In experiments on TeO3 (R-3c), the density is 5.07 g/cm³. Within r²SCAN+rVV10, β-TeO3 is found to have a mass density of 6.42 g/cm³, an energy above the lowest-energy combination of other phases of -74 meV per atom and a cohesive energy of the solid of 3.78 eV atom⁻¹.
ordered In0.75Al0.25As in P-43m was studied in an optimally tuned hybrid with spin-orbit coupling, where its theoretical band gap equals 0.97 eV.
Within a fit to the RPA's screening (on r²SCAN's bands), Zn2SnO4 in P4122 is found to have a range-separation parameter of 1.43 Å⁻¹.
ordered Sn0.8Ge0.2Te0.8Se0.2 in R3m was studied in r²SCAN+rVV10, where its mass density equals 6.27 g/cm³, its energy above the lowest-energy combination of other phases equals 28 meV per atom and its cohesive energy of the solid equals 3.29 eV atom⁻¹.
orthorhombic Sr2Ge in Pnma was studied in r²SCAN, where its mass density equals 4.07 g/cm³, its energy above the lowest-energy combination of other phases equals -59 meV per atom and its cohesive energy of the solid equals 3.14 eV atom⁻¹.
YNbRu2 in P4/mmm was studied in r²SCAN, where its incompressibility equals 167 GPa.
Within PBEsol, Ti2WPd in Fm-3m is found to have a formation energy from the elements of -0.30 eV atom⁻¹.
A (021) slab of Pt2MnSi in Cmcm was studied in r²SCAN, where its surface energy equals 1.56 J/m^2.
Within r²SCAN, ScFe3Co8Ga4 in R-3m is found to have a formation energy from the elements of -0.25 eV atom⁻¹.
Within HSE06, Sc2Si2O7 in P-1 is found to have a theoretical band gap of 6.59 eV.
Within r²SCAN, a neutral O vacancy in Ba2LuNbO6 in Fm-3m (O-rich) is found to have an E_form of 6.80 eV.
Within HSE06, HgInGaS4 in I-4 is found to have a theoretical min. direct gap of 2.38 eV.
Within r²SCAN, the (001) surface of Sn7RuW8O32 in C2 is found to have a surface energy of 0.48 J/m^2.
Within r²SCAN, Dy6C3S2 in C2/m (remark: 4f moments left out; the magnetic order is undecided) is found to have a maximum on-site magnetic moment of 0.02 Bohr magnetons, a μ_0M_s of 0.05 T and an absolute spin polarisation at the Fermi level of 31 %.
Within HSE06, YPtBi in F-43m is found to have a theoretical band gap of 0.00 eV.
A (010) slab of KBePO4 in Pna21 was studied in r²SCAN, where its surface energy equals 0.64 J/m^2.